Simulation summary

[DD-RSH-CAM] BaHN (I4mm): calculated band gap Eg = 3.5 eV
[HSE06+BSE] Ba2SrV2O8 (R-3m): electron–hole binding energy of the lowest direct excitonic state = 1.989 eV, lowest optically allowed excitonic transition energy = 3.765 eV, n_BSE(589 nm) = 1.985
[DFT-PBEsol] La3Ga2 (I4/mmm): ρ_calc = 6.904 g/cm³, average distance from each atom to its closest neighbor = 3.168 Å, lattice constant a = 3.791 Å, c-axis length = 18.61 Å, mean distance between the gallium site and the 8 closest atoms = 3.204 Å
[MACE-MPA-0 (machine-learned potential)] Cu2NiSiO4 (P2/m), +1.6% uniaxial strain along [001] (remark: without LO-TO splitting): ω_max(Γ) = 697 cm⁻¹
[DFT-PBEsol] BaSrPdPtH8 (Cm): effective mass of electrons = 0.31 m_e
[DFT-PBEsol] ScY3Ga2N6 (P3m1) (remark: without LO-TO splitting): ω_max(Γ) = 665 cm⁻¹
[SevenNet-l3i5 (machine-learned potential)] ZnPtH6 (R-3): atomic volume = 10 Å³ per atom
[DFT (r2SCAN)] pyrite-type SiN2, +1.5% uniaxial deformation along [110], cell otherwise fixed: calculated Eg^dir = 6.153 eV